| Formula | System | Functional | Remark | Result |
|---|---|---|---|---|
| a-In-Ga-O (cation ratio In:Ga = 1:5) | O atom (bonded to 3 Ga at 1.84 to 2.15 Å), pristine, quenched model 4 | HSE06 on r2SCAN geometries | such values missed their lab check; a learned potential made the glass | ¹⁷O NMR quadrupolar coupling parameter C_Q 5.78 MHz |
| amorphous Ga-Zn oxide (Ga:Zn = 5:1) | O atom (bonded to 3 Ga; 2.40 Å from the defect) at an O vacancy holding one H (charge -1; as H on metal; the missing O was bonded to 3 Ga; nearest metals Ga at 1.6 Å, Ga at 1.7 Å, Ga at 2.1 Å, Ga at 3.2 Å and Ga at 3.6 Å) | HSE06 on r2SCAN geometries | such values missed their lab check; a learned potential made the glass; metals trap two of the electrons | ¹⁷O NMR quadrupolar coupling parameter C_Q 6.23 MHz |
| amorphous In-Ga-Zn oxide (In:Ga:Zn = 2:1:2) | O atom (bonded to 2 In and 2 Zn at 1.97 to 2.30 Å), defect-free, quenched sample 5 | r²SCAN | such values missed their lab check; a learned potential made the glass | ¹⁷O NMR quadrupolar coupling parameter C_Q -1.51 MHz; EFG asymmetry parameter η 0.43 |
| a-In-Ga-O (cation ratio In:Ga = 3:1) | O atom (bonded to 3 In; 3.63 Å from the defect) at an O vacancy holding one H (charge +1; as H on metal; the missing O was bonded to 3 In and 1 Ga; nearest metals In at 2.1 Å, Ga at 2.2 Å, In at 2.2 Å, In at 2.5 Å and In at 3.4 Å) | LAK on r2SCAN geometries | such values missed their lab check; a learned potential made the glass | ¹⁷O NMR quadrupolar coupling parameter C_Q 4.07 MHz |
| a-InGaZnO (In:Ga:Zn = 1:1:4) | O atom (bonded to 1 Ga and 3 Zn at 1.89 to 2.00 Å), pristine, quenched model 6 | r²SCAN | such values missed their lab check; a learned potential made the glass | ¹⁷O NMR quadrupolar coupling parameter C_Q -2.34 MHz; EFG asymmetry parameter η 0.22 |
| a-In-Zn-O (cation ratio In:Zn = 1:2) | O atom (bonded to 3 In and 1 Zn; to 3 In without the defect; 2.71 Å from the defect) at an O vacancy holding two H (charge 0; as two H on metals; the missing O was bonded to 2 In and 2 Zn; nearest metals Zn at 1.9 Å, In at 2.4 Å, Zn at 2.6 Å, In at 2.8 Å and Zn at 3.0 Å) | LAK on r2SCAN geometries | such values missed their lab check; a learned potential made the glass; the sign means little, as η is near 1 | ¹⁷O NMR quadrupolar coupling parameter C_Q -3.40 MHz |
| amorphous In-Ga-Zn oxide (In:Ga:Zn = 3:2:1) | O atom (bonded to 3 In and 2 Zn at 2.06 to 2.51 Å), defect-free, quenched sample 6 | HSE06 on r2SCAN geometries | such values missed their lab check; a learned potential made the glass; the sign means little, as η is near 1 | ¹⁷O NMR quadrupolar coupling parameter C_Q 1.25 MHz |
| a-Ga-Zn-O (cation ratio Ga:Zn = 2:1) | O atom (bonded to 1 Ga and 2 Zn; 3.81 Å from the defect) at interstitial H (charge -1; as a hydroxyl; nearest metals Ga at 2.4 Å, Zn at 2.5 Å, Zn at 2.6 Å, Zn at 2.6 Å and Ga at 2.7 Å) | HSE06 on r2SCAN geometries | such values missed their lab check; a learned potential made the glass; metals trap two of the electrons; includes a lasting rearrangement of the glass | ¹⁷O NMR quadrupolar coupling parameter C_Q 5.18 MHz |
| a-Ga-Zn-O (cation ratio Ga:Zn = 1:5) | O atom (bonded to 1 Ga and 3 Zn; to 1 Ga and 2 Zn without the defect; 3.69 Å from the defect) at an O vacancy (charge 0; the missing O was bonded to 1 Ga and 3 Zn; nearest metals Ga at 1.4 Å, Zn at 1.7 Å, Zn at 2.0 Å, Zn at 2.3 Å and Zn at 3.4 Å) | r²SCAN | such values missed their lab check; a learned potential made the glass | ¹⁷O NMR quadrupolar coupling parameter C_Q -1.11 MHz; EFG asymmetry parameter η 0.43 |
| a-InGaZnO (In:Ga:Zn = 1:1:2) | O atom (neighbours Ga at 1.85 Å (which has 4 O), Zn at 1.99 Å (3 O), Zn at 2.07 Å (3 O), Zn at 2.10 Å (4 O); 2.45 Å from the defect) at an O vacancy (charge 0; the missing O was bonded to 1 Ga and 3 Zn; nearest metals Ga at 1.4 Å, Zn at 1.7 Å, Zn at 1.7 Å, Zn at 2.3 Å and Zn at 3.3 Å) | r²SCAN | such values missed their lab check; a learned potential made the glass | ¹⁷O NMR quadrupolar coupling parameter C_Q -2.01 MHz; EFG asymmetry parameter η 0.25 |
| amorphous In-Ga-Zn oxide (In:Ga:Zn = 1:2:1) | O atom (bonded to 2 Ga and 1 Zn; to 3 Ga and 1 Zn without the defect; 3.03 Å from the defect) at an O vacancy holding one H (charge +1; as H on metal; the missing O was bonded to 2 Ga and 1 Zn; nearest metals Ga at 1.6 Å, Zn at 2.6 Å, Ga at 2.7 Å, Ga at 2.9 Å and Ga at 3.1 Å) | HSE06 on r2SCAN geometries | such values missed their lab check; a learned potential made the glass | ¹⁷O NMR quadrupolar coupling parameter C_Q 5.16 MHz |
| a-InGaZnO (In:Ga:Zn = 4:1:1) | O atom (bonded to 3 In at 2.03 to 2.17 Å), pristine, quenched model 6 | r²SCAN | such values missed their lab check; a learned potential made the glass | ¹⁷O NMR quadrupolar coupling parameter C_Q 4.75 MHz; EFG asymmetry parameter η 0.18 |
| a-InGaZnO (In:Ga:Zn = 2:3:1) | O atom (bonded to 2 In and 1 Ga; 2.61 Å from the defect) at an O vacancy holding one H (charge -1; as H on metal; the missing O was bonded to 2 In and 2 Ga; nearest metals In at 1.6 Å, In at 2.1 Å, Ga at 2.2 Å, Ga at 2.3 Å and Zn at 3.4 Å) | r²SCAN | such values missed their lab check; a learned potential made the glass; metals trap two of the electrons, and in HSE06 such forms are almost never as stable as charge +1 | ¹⁷O NMR quadrupolar coupling parameter C_Q 4.31 MHz; EFG asymmetry parameter η 0.80 |
| Ga<sub>2</sub>O<sub>3</sub> with an amorphous structure | O atom (bonded to 3 Ga at 1.80 to 1.96 Å), pristine, quenched model 8 | r²SCAN | such values missed their lab check; a learned potential made the glass | ¹⁷O NMR quadrupolar coupling parameter C_Q 5.22 MHz; EFG asymmetry parameter η 0.54 |
| amorphous In-Ga-Zn oxide (In:Ga:Zn = 3:1:1) | O atom (bonded to 3 In and 1 Ga; 3.65 Å from the defect) at an O vacancy (charge 0; the missing O was bonded to 2 In and 2 Zn; nearest metals Zn at 1.5 Å, In at 1.9 Å, In at 2.3 Å, Zn at 2.3 Å and Zn at 3.5 Å) | HSE06 on r2SCAN geometries | such values missed their lab check; a learned potential made the glass; it may ionize in a larger cell | ¹⁷O NMR quadrupolar coupling parameter C_Q -3.93 MHz |
| a-In-Ga-O (cation ratio In:Ga = 2:1) | O atom (bonded to 4 In at 2.13 to 2.26 Å), pristine, quenched model 5 | r²SCAN | such values missed their lab check; a learned potential made the glass | ¹⁷O NMR quadrupolar coupling parameter C_Q 2.05 MHz; EFG asymmetry parameter η 0.12 |
| a-InGaZnO (In:Ga:Zn = 2:1:1) | O atom (bonded to 4 In; 2.95 Å from the defect) at an O vacancy holding two H (charge +2; as one H on metal and a hydroxyl; the missing O was bonded to 1 In, 2 Ga and 1 Zn; nearest metals Ga at 1.7 Å, Zn at 2.0 Å, In at 2.2 Å, Ga at 2.9 Å and In at 3.8 Å) | LAK on r2SCAN geometries | such values missed their lab check; a learned potential made the glass | ¹⁷O NMR quadrupolar coupling parameter C_Q 2.95 MHz |
| amorphous In-Ga oxide (In:Ga = 1:2) | O atom (bonded to 2 In and 1 Ga; to 2 In and 2 Ga without the defect; 2.88 Å from the defect) at an O vacancy (charge +2; the missing O was bonded to 3 In and 1 Ga; nearest metals Ga at 2.3 Å, In at 2.3 Å, In at 2.4 Å, In at 2.7 Å and Ga at 2.9 Å) | LAK on r2SCAN geometries | such values missed their lab check; a learned potential made the glass | ¹⁷O NMR quadrupolar coupling parameter C_Q 2.76 MHz |
| amorphous InGaZnO<sub>4</sub> cooled from the melt at 3 K/ps | O atom (bonded to 2 In and 1 Ga; 3.15 Å from the defect) at an O vacancy (charge +2; the missing O was bonded to 1 Ga and 2 Zn; nearest metals Zn at 2.2 Å, Ga at 2.7 Å, Zn at 2.8 Å, Zn at 3.0 Å and Ga at 3.5 Å) | r²SCAN | such values missed their lab check; a learned potential made the glass; includes a lasting rearrangement of the glass | ¹⁷O NMR quadrupolar coupling parameter C_Q 4.18 MHz; EFG asymmetry parameter η 0.70 |
| amorphous In-Ga-Zn oxide (In:Ga:Zn = 10:1:1) | O atom (bonded to 3 In; 3.49 Å from the defect) at an O vacancy (charge +2; the missing O was bonded to 4 In; nearest metals In at 2.2 Å, In at 2.4 Å, In at 2.7 Å, In at 2.8 Å and In at 3.5 Å) | HSE06 on r2SCAN geometries | such values missed their lab check; a learned potential made the glass | ¹⁷O NMR quadrupolar coupling parameter C_Q 5.73 MHz |
| a-In-Ga-O (cation ratio In:Ga = 1:1) | O atom (bonded to 2 In and 1 Ga; 3.53 Å from the defect) at interstitial H (charge -1; as a hydroxyl; nearest metals Ga at 2.4 Å, In at 2.5 Å, In at 2.6 Å, Ga at 2.6 Å and Ga at 2.8 Å) | LAK on r2SCAN geometries | such values missed their lab check; a learned potential made the glass; it may ionize in a larger cell; metals trap two of the electrons, and in HSE06 such forms are almost never as stable as charge +1; includes a lasting rearrangement of the glass | ¹⁷O NMR quadrupolar coupling parameter C_Q 5.23 MHz |
| amorphous In-Zn oxide (In:Zn = 2:1) | O atom (bonded to 3 In and 1 Zn at 1.98 to 2.19 Å), defect-free, quenched sample 6 | r²SCAN | such values missed their lab check; a learned potential made the glass | ¹⁷O NMR quadrupolar coupling parameter C_Q 3.59 MHz; EFG asymmetry parameter η 0.55 |
| a-Ga-Zn-O (cation ratio Ga:Zn = 1:2) | O atom (bonded to 1 Ga and 3 Zn at 1.89 to 2.01 Å), pristine, quenched model 5 | HSE06 on r2SCAN geometries | such values missed their lab check; a learned potential made the glass | ¹⁷O NMR quadrupolar coupling parameter C_Q -2.40 MHz |
| amorphous In-Ga-Zn oxide (In:Ga:Zn = 5:1:6) | O atom (bonded to 2 In and 2 Zn; 3.40 Å from the defect) at interstitial H (charge -1; as a hydroxyl; nearest metals Zn at 2.3 Å, In at 2.5 Å, Ga at 2.8 Å, In at 3.0 Å and Zn at 3.2 Å) | LAK on r2SCAN geometries | such values missed their lab check; a learned potential made the glass; it may ionize in a larger cell; metals trap two of the electrons, and in HSE06 such forms are almost never as stable as charge +1; includes a lasting rearrangement of the glass | ¹⁷O NMR quadrupolar coupling parameter C_Q -2.89 MHz |
| amorphous In-Ga-Zn oxide (In:Ga:Zn = 1:4:1) | O atom (bonded to 2 Ga and 1 Zn; 2.98 Å from the defect) (the lower in coupling of 2 such) at an O vacancy holding one H (charge +1; as H on metal; the missing O was bonded to 2 Ga and 1 Zn; nearest metals Ga at 1.9 Å, Ga at 1.9 Å, Zn at 2.3 Å, Zn at 3.6 Å and Zn at 3.7 Å) | HSE06 on r2SCAN geometries | such values missed their lab check; a learned potential made the glass | ¹⁷O NMR quadrupolar coupling parameter C_Q 4.97 MHz |
| amorphous In-Ga-Zn oxide (In:Ga:Zn = 1:3:6) | O atom (bonded to 2 In and 2 Zn at 2.03 to 2.20 Å), defect-free, quenched sample 5 | r²SCAN | such values missed their lab check; a learned potential made the glass | ¹⁷O NMR quadrupolar coupling parameter C_Q -3.13 MHz; EFG asymmetry parameter η 0.26 |
| amorphous Ga-Zn oxide (Ga:Zn = 1:1) | O atom (bonded to 2 Ga and 1 Zn; 2.82 Å from the defect) at interstitial H (charge +1; as a hydroxyl; nearest metals Ga at 2.4 Å, Zn at 2.6 Å, Zn at 2.9 Å, Ga at 3.2 Å and Zn at 3.2 Å) | HSE06 on r2SCAN geometries | such values missed their lab check; a learned potential made the glass; includes a lasting rearrangement of the glass | ¹⁷O NMR quadrupolar coupling parameter C_Q 5.73 MHz |
| a-InGaZnO (In:Ga:Zn = 5:1:3) | O atom (bonded to 2 In and 2 Zn; 3.08 Å from the defect) at an O vacancy holding one H (charge -1; as H on metal; the missing O was bonded to 2 In, 1 Ga and 1 Zn; nearest metals Ga at 1.8 Å, In at 2.1 Å, In at 2.2 Å, Zn at 2.2 Å and In at 3.5 Å) | r²SCAN | such values missed their lab check; a learned potential made the glass; it may ionize in a larger cell; metals trap two of the electrons, and in HSE06 such forms are almost never as stable as charge +1 | ¹⁷O NMR quadrupolar coupling parameter C_Q 0.87 MHz; EFG asymmetry parameter η 0.79 |
| a-InGaZnO (In:Ga:Zn = 2:1:3) | O atom (bonded to 2 In, 1 Ga and 1 Zn; to 1 In, 1 Ga and 1 Zn without the defect; 2.87 Å from the defect) at an O vacancy (charge +2; the missing O was bonded to 3 In and 1 Zn; nearest metals In at 2.3 Å, In at 2.3 Å, In at 2.4 Å, Zn at 2.8 Å and Zn at 3.3 Å) | r²SCAN | such values missed their lab check; a learned potential made the glass | ¹⁷O NMR quadrupolar coupling parameter C_Q -3.47 MHz; EFG asymmetry parameter η 0.89 |
| a-In-Zn-O (cation ratio In:Zn = 5:1) | O atom (bonded to 4 In; 3.16 Å from the defect) at an O vacancy holding one H (charge -1; as H on metal; the missing O was bonded to 3 In; nearest metals In at 1.7 Å, In at 2.0 Å, In at 2.3 Å, In at 2.9 Å and Zn at 3.4 Å) | HSE06 on r2SCAN geometries | such values missed their lab check; a learned potential made the glass; the structure isn't a minimum in HSE06; it may ionize in a larger cell; metals trap two of the electrons, and in HSE06 such forms are almost never as stable as charge +1 | ¹⁷O NMR quadrupolar coupling parameter C_Q -3.02 MHz |